Simulation summary

* In$_2$Ca$_2$O$_5$ in I$\bar{4}$2m, #121: DFT (LDA) directional harmonic mean hole mass ⟨1/m$_h$*⟩⁻¹ 1.686 m0
* LiCa2SbO in P4/mmm: PBEsol+D3 Voigt–Reuss–Hill shear modulus 52.57 GPa, Hill-averaged Young's modulus 123.9 GPa, C$_{11}$ 144.6 GPa, C$_{12}$ 28.99 GPa, C$_{13}$ 33.77 GPa
* AgCu$_3$Mg$_2$Ca$_6$ in I4mm, #107: DFT-PBEsol enthalpy of formation -0.07 eV per atom
* Pt$_2$RhSc in P4/mmm, #123, +2% uniaxial strain along [100], other dimensions held: HISS calculated electronic band gap 0.00 eV
* ordered Hf$_{0.5}$Ti$_{0.5}$SnC$_2$ in P3m1, #156, -1% biaxial strain in the (11-20) plane: DFT-HSE06 calculated minimum direct band gap 2.053 eV
* MoN in P63/mmc, +2.4% biaxial strain in the (11-20) plane, other dimensions held: DFT-PBEsol lowest optical phonon frequency at Γ (imaginary shown as negative) 96.12 cm-1
* zirconium ditelluride in R$\bar{3}$m, #166: DFT (LDA) (remark: without LO-TO splitting) highest phonon wavenumber at q = 0 (without LO–TO splitting) 218 cm-1
* K$_3$F$_2$Br in Immm, #71, +4.5% uniaxial strain along [100], other dimensions held: DFT-r2SCAN static relative permittivity 6.0
* Ru2B3 in P63/mmc: DFT-HSE06 near-Fermi-level density of states (DOS, window half-width ≈ 0.2 eV) 0.145 states/eV per atom
* La2SSeH2 in P-3m1: MACE-MPA-0+D3(BJ) (machine-learned potential) Voigt–Reuss–Hill shear modulus 51.98 GPa, Hill-averaged Young's modulus 128.3 GPa, C$_{11}$ 158.0 GPa, C$_{12}$ 48.82 GPa, C$_{13}$ 47.79 GPa, C$_{33}$ 122.7 GPa
* ordered TaZr$_{0.5}$Ti$_{0.5}$Si in C2/m, #12: DFT-r2SCAN calculated electronic band gap 0.00 eV
* Pb$_3$SrS$_4$ in R$\bar{3}$m, #166, +1% uniaxial strain along [1-100]: DFT-PBEsol (remark: doubtful) orientationally averaged electronic relative permittivity ε$_r$,∞ 10.87, n$_{avg}$ (long-wavelength limit, mean over directions) 3.297
* VTi$_2$CN$_2$ in Cm, #8: DFT-HSE06 near-Fermi-level density of states (DOS, window half-width ≈ 0.2 eV) 0.358 states/eV per atom, spin polarization ratio near the Fermi energy 38.51 %, largest local magnetic moment (spin contribution) 0.825 μ_B
* Pb$_3$SnSTe$_3$ in Pmm2, #25: DFT-r2SCAN (remark: doubtful) directional harmonic mean hole mass ⟨1/m$_h$*⟩⁻¹ 0.113 m0
* Sr4As2ClBr in P2/m, +2% biaxial strain in the (100) plane: DFT-r2SCAN E$_{strained}$ − E$_{unstrained}$ 5.313 meV per atom, half-trace of the in-plane stress tensor (compression negative) 1.288 GPa
* SrZnCdF6 in P312, +2% biaxial strain in the (0001) plane, other dimensions held: mBEEF E$_{strained}$ − E$_{unstrained}$ 6.303 meV per atom, half-trace of the in-plane stress tensor (compression negative) 3.148 GPa